VGe [P213] / PBEsol / Poisson's ratio ν_H in the Hill approximation 0.286 / longitudinal wave velocity of the polycrystalline aggregate 6.237 km s⁻¹ / polycrystalline transverse sound velocity 3.415 km s⁻¹ / Debye temperature (elastic) 470.9 K
Ba2NbIrO6 [Fm-3m] / r²SCAN / Poisson's ratio ν_H in the Hill approximation 0.289 / longitudinal wave velocity of the polycrystalline aggregate 6.163 km s⁻¹ / polycrystalline transverse sound velocity 3.357 km s⁻¹ / Debye temperature (elastic) 469.3 K